Q: What does HISS give for an O vacancy near the interface of monoclinic ZrO2(001) on amorphous SiO2 (4.9 Å into the amorphous SiO2 from interface 1, at a site bonded to 2 Si) (remark: one site in one model; the same calculation in HSE06 missed its lab check)?
A: The trap level Et(+2/0) above EV of monoclinic ZrO₂ is 2.24 eV.